Simulation summary

## the gas-phase oxidative addition TaHCp2 + GeH4 → TaH2(GeH3)Cp2
r²SCAN-D4 on a saddle from the learned potential OrbMol-v2 results
remark: not checked against measurements; DFT didn't confirm this saddle; strong spin-orbit coupling is left out
transition-state electronic energy relative to the separated reactants, triplet path, step 2 of 2: 132.9 kJ/mol

## vapor-phase conversion of IrH<sub>3</sub>F<sub>3</sub> and SiH<sub>4</sub> into IrH<sub>4</sub>F<sub>2</sub> and SiH<sub>3</sub>F by exchange of ligands
r²SCAN-D4 on a saddle from the learned potential OrbMol-v2 results
remark: not checked against measurements; DFT didn't confirm this saddle; a species has a lower, rearranged form; strong spin-orbit coupling is left out; a species is a high-lying quartet, not what would really form
transition-state electronic energy relative to the separated reactants (quartet path, step 2 of 2): -10.1 kJ/mol

## gas-phase oxidative addition Rh(EtCp) + GeH4 → RhH(EtCp)(GeH3)
r²SCAN-D4 on a saddle from the learned potential OrbMol-v2 results
remark: not checked against measurements; DFT didn't confirm this saddle
transition-state electronic energy relative to the separated reactants, triplet path, step 2 of 2: -140.2 kJ/mol

## ligand-exchange pathway from InF3 + SnCl4 to InClF2 + SnCl3F in the gas phase
r²SCAN-D4 on a saddle from the learned potential OrbMol-v2 results
remark: not checked against measurements; DFT didn't confirm this saddle
transition-state energy without ZPE or thermal corrections vs. the free reactants (singlet route, step 2 of 2): -100.7 kJ/mol

## the gas-phase insertion IrH(CO)4 + SiCl2 → Ir(SiHCl2)(CO)4
r²SCAN-D4 on a saddle from the learned potential OrbMol-v2 results
remark: not checked against measurements; DFT didn't confirm this saddle
E<sub>el</sub>(TS) − ΣE_el(isolated reactants) for the singlet path: 99.6 kJ/mol

## the gas-phase addition CrO2Cl2 + HI → CrO(OH)Cl2I
r²SCAN-D4 on a saddle from the learned potential OrbMol-v2 results
remark: not checked against measurements; DFT didn't confirm this saddle
E<sub>el</sub>(TS) − ΣE_el(isolated reactants) for the singlet path: 32.3 kJ/mol

## abstraction reaction W(CH<sub>3</sub>)<sub>6</sub> + Cl → W(CH<sub>2</sub>)(CH<sub>3</sub>)<sub>5</sub> + HCl in the gas phase
PBE0-D3(BJ) on a saddle from the learned potential OrbMol-v2 results
remark: not checked against measurements; DFT didn't confirm this saddle
doublet transition-state energy without ZPE, relative to the free reactants: -43.4 kJ/mol

## gas-phase reaction Rh(Me-amd)(CO)<sub>2</sub> + F → Rh(CH<sub>3</sub>NC(CH<sub>2</sub>)NCH<sub>3</sub>)(CO)<sub>2</sub> + HF, Me-amd: N,N'-dimethylacetamidinate
r²SCAN-D4 on a saddle from the learned potential OrbMol-v2 results
remark: not checked against measurements; DFT didn't confirm this saddle
doublet transition-state energy without ZPE, relative to the free reactants: -140.4 kJ/mol

## gas-phase oxidative addition Ir(EtCp)(CO) + NH3 → IrH(EtCp)(NH2)(CO)
PBE0-D3(BJ) on a saddle from the learned potential OrbMol-v2 results
remark: not checked against measurements; DFT didn't confirm this saddle; strong spin-orbit coupling is left out
E(TS) − E(separated reactants), triplet path: 147.7 kJ/mol

## gas-phase ligand exchange Pt(CH<sub>3</sub>)<sub>2</sub>(cod) + AlH(CH<sub>3</sub>)<sub>2</sub> → PtH(CH<sub>3</sub>)(cod) + Al(CH<sub>3</sub>)<sub>3</sub>, cod: 1,5-cyclooctadiene
PW6B95-D3(BJ) on a saddle from the learned potential OrbMol-v2 results
remark: not checked against measurements; DFT didn't confirm this saddle
transition-state energy without ZPE or thermal corrections vs. the free reactants (singlet route, step 2 of 2): -80.4 kJ/mol

## gas-phase ligand exchange Ir(acac)(cod) + SiH(CH3)3 → IrH(cod) + Si(CH3)3(OC(CH3)(CHC(CH3)(O))), acac: acetylacetonate, cod: 1,5-cyclooctadiene
PBE0-D3(BJ) on a saddle from the learned potential OrbMol-v2 results
remark: not checked against measurements; DFT didn't confirm this saddle
transition-state energy without ZPE or thermal corrections vs. the free reactants (singlet route, step 1 of 2): -1.6 kJ/mol

## gas-phase proton-transfer reaction Pt(NH<sub>2</sub>)F<sub>5</sub> + NH<sub>3</sub> → Pt(NH<sub>2</sub>)<sub>2</sub>F<sub>4</sub> + HF
PW6B95-D3(BJ) on a saddle from the learned potential OrbMol-v2 results
remark: not checked against measurements; DFT didn't confirm this saddle; strong spin-orbit coupling is left out
E<sub>el</sub>(TS) − ΣE_el(isolated reactants) for the singlet path: -11.7 kJ/mol

## gas-phase oxidative addition Ir(C2H4)Cp + N2H4 → Ir(C2H4)(NH2)2Cp
r²SCAN-D4 on a saddle from the learned potential OrbMol-v2 results
remark: not checked against measurements; DFT didn't confirm this saddle
E<sub>el</sub>(TS) − ΣE_el(isolated reactants) for the singlet path: 16.0 kJ/mol

## vapor-phase conversion of IrHF<sub>5</sub> and BH<sub>3</sub> into IrH<sub>2</sub>F<sub>4</sub> and BH<sub>2</sub>F by exchange of ligands
PBE0-D3(BJ) on a saddle from the learned potential OrbMol-v2 results
remark: not checked against measurements; DFT didn't confirm this saddle; strong spin-orbit coupling is left out
doublet transition-state energy without ZPE, relative to the free reactants: 41.2 kJ/mol

## abstraction reaction SiCl(CH<sub>3</sub>)<sub>3</sub> + F → SiCl(CH<sub>2</sub>)(CH<sub>3</sub>)<sub>2</sub> + HF in the gas phase
ωB97M-V on a saddle from the learned potential OrbMol-v2 results
remark: not checked against measurements; DFT didn't confirm this saddle
doublet transition-state energy without ZPE, relative to the free reactants: -2.8 kJ/mol

## vapor-phase conversion of MoH<sub>2</sub>Cl<sub>2</sub> and SiH<sub>4</sub> into MoH<sub>3</sub>Cl and SiH<sub>3</sub>Cl by exchange of ligands
PBE0-D3(BJ) on a saddle from the learned potential OrbMol-v2 results
remark: not checked against measurements; DFT didn't confirm this saddle
E(TS) − E(separated reactants), triplet path: 34.7 kJ/mol